{"compound": "Mo2Co3Pt3", "space_group": "Pmmm, orthorhombic", "method": "RPBE", "remark": "doubtful: it includes the strain energy of another functional's geometry", "formation enthalpy [eV per atom]": -0.02}
{"compound": "AuBiO2", "space_group": "P4mm", "method": "DFT (r2SCAN)", "remark": "doubtful", "density of electronic states g(E) within roughly 0.2 eV on either side of the Fermi level [states/eV per atom]": 0.053}
{"compound": "Mg2Hg2SeTe3", "space_group": "Fmm2", "method": "DFT-PBEsol", "formation enthalpy [eV per atom]": -0.52}
{"compound": "ordered Al0.5Ga0.5P", "space_group": "P3m1, trigonal", "method": "r2SCAN+rVV10", "G_H [GPa]": 52.77, "Hill Young's modulus E_H [GPa]": 132.6, "elastic modulus C11 [GPa]": 168.5, "elastic modulus C12 [GPa]": 59.74, "elastic modulus C13 [GPa]": 41.24}
{"compound": "InSbTe3", "system": "sheet, on the lattice of BiSbTe3", "method": "DFT-PBE", "calculated lowest direct bandgap [eV]": 1.012}
{"compound": "RuMo2Pd", "space_group": "P4/mmm", "method": "PET-OMat-S (machine-learned potential)", "elastic modulus C11 [GPa]": 180.6, "elastic modulus C12 [GPa]": 324.8, "elastic modulus C13 [GPa]": 115.3, "elastic modulus C33 [GPa]": 300.0, "elastic modulus C44 [GPa]": 79.96, "highest zone-center phonon frequency of the computed cell [1/cm]": 237.8}
{"compound": "ZrTe2", "system": "sheet, +1.5% biaxial strain in its plane", "method": "revPBE", "lowest zone-center optical phonon frequency (negative if imaginary) [1/cm]": 94.56}
{"compound": "ordered Ge0.2Si0.8", "space_group": "C2/m, monoclinic", "system": "+3% uniaxial strain along [010]", "method": "SCAN", "calculated energy band gap [eV]": 0.54, "experimental value": "Ge0.2Si0.8 (alloy, amorphous): optical gap = 1.62 eV (film, hydrogenated (a-Si1-xGex:H), glow discharge)"}
{"compound": "TiMo4Cr3N8", "space_group": "P3m1, trigonal", "system": "at 6 GPa", "method": "DFT (LDA)", "density of electronic states g(E) within roughly 0.4 eV on either side of the Fermi level [states/eV per atom]": 0.549}
{"compound": "Ga4Se3S", "space_group": "P3m1", "method": "PBE+D3(BJ)", "formation enthalpy [eV per atom]": -0.59}
{"compound": "Sr3InFeO6", "space_group": "R-3c", "method": "PBE+U", "a [Å]": 9.848, "c lattice constant [Å]": 11.32}
{"compound": "CaPbHf2O6", "space_group": "Amm2", "method": "DFT (LDA)", "remark": "doubtful: it includes the strain energy of another functional's geometry", "formation enthalpy [eV per atom]": -3.29}
{"compound": "Al3As2Sb", "space_group": "Cm, monoclinic", "system": "+3% biaxial strain in the (001) plane, other dimensions held", "method": "DFT (LDA)", "m_e* [m₀]": 0.08}
{"compound": "Cu5Zn", "space_group": "P-3m1", "system": "+2.4% biaxial strain in the (11-20) plane", "method": "DFT-PBEsol", "density of electronic states g(E) within roughly 0.2 eV on either side of the Fermi level [states/eV per atom]": 0.295, "strain energy [meV per atom]": 9.073, "average in-plane normal stress (+ tensile, − compressive) [GPa]": 5.618}
{"compound": "Sc2InAlO6", "space_group": "Cm, monoclinic", "system": "on the lattice of Sc2GaAlO6", "method": "DFT-PBEsol", "remark": "doubtful", "reciprocal of the direction-averaged inverse hole effective mass [m₀]": 3.528}
{"compound": "Sr2CrHfO6", "space_group": "Fm-3m, cubic", "method": "DFT (r2SCAN)", "mean atomic volume [Å³ per atom]": 12.4}